Calculated properties

According to r2SCAN, C on Si's site in α-quartz SiO2 (space group P3221) (charge 0, C2 symmetry, atom: the defect's C, with 4 O as neighbours) has a single-atom spring constant k_max along the stiffest direction with all other atoms clamped of 42.2 eV/Å², a second-largest eigenvalue of the single-atom Hessian (all other atoms frozen) of 37.8 eV/Å² and a lowest eigenvalue of the single-atom Hessian (all other atoms frozen) of 37.6 eV/Å².

At the r2SCAN level, the N(O)–Sr(Hf) complex in m-HfO2 (charge +2, at a 3-fold site of O, C1 symmetry, atom: the defect's N, with 2 O, 3 Hf and 1 Sr as neighbours) shows a single-atom spring constant k_max along the stiffest direction with all other atoms clamped of 42.9 eV/Å², a second-largest eigenvalue of the single-atom Hessian (all other atoms frozen) of 25.8 eV/Å² and a lowest eigenvalue of the single-atom Hessian (all other atoms frozen) of 5.20 eV/Å².

According to r2SCAN, the B(C)–O(i) complex in 4H-SiC (space group P63mc) (4H polytype, charge +1, Cs symmetry, atom: the defect's B, with 1 O and 2 Si as neighbours) has a single-atom spring constant k_max along the stiffest direction with all other atoms clamped of 40.2 eV/Å², a second-largest eigenvalue of the single-atom Hessian (all other atoms frozen) of 33.6 eV/Å² and a lowest eigenvalue of the single-atom Hessian (all other atoms frozen) of 8.38 eV/Å².

According to r2SCAN, the C(i)–F(i) complex in c-Si (charge 0, Cs symmetry, atom: the defect's C, with 3 Si as neighbours) has a single-atom spring constant k_max along the stiffest direction with all other atoms clamped of 28.9 eV/Å², a second-largest eigenvalue of the single-atom Hessian (all other atoms frozen) of 25.0 eV/Å² and a lowest eigenvalue of the single-atom Hessian (all other atoms frozen) of 4.63 eV/Å².

At the r2SCAN level, the V(N)–H(i) complex in β-Si3N4 (charge -3, Cs symmetry, atom: the defect's H, with 1 Si as neighbours) shows a single-atom spring constant k_max along the stiffest direction with all other atoms clamped of 11.3 eV/Å², a second-largest eigenvalue of the single-atom Hessian (all other atoms frozen) of 3.50 eV/Å², a lowest eigenvalue of the single-atom Hessian (all other atoms frozen) of 2.24 eV/Å² and a harmonic zero-point energy difference (H minus D) of 63 meV.

At the r2SCAN level, the O(i)–O(i) complex in Ga1 In1 O4 Zn1 (space group P2/m) (Ga and Zn ordered in rows, charge -2, C1 symmetry, atom: the defect's O nearest to O, with 1 O, 1 Ga and 2 Zn as neighbours) (remark: the structure may be metastable in r2SCAN; may depend on the cell's size and k-points) shows a single-atom spring constant k_max along the stiffest direction with all other atoms clamped of 26.5 eV/Å², a second-largest eigenvalue of the single-atom Hessian (all other atoms frozen) of 16.6 eV/Å² and a lowest eigenvalue of the single-atom Hessian (all other atoms frozen) of 4.95 eV/Å².